Simulation summary

At the r2SCAN level, Ni6In (R-3) shows a total magnetic moment per atom of 0.51 μB per atom.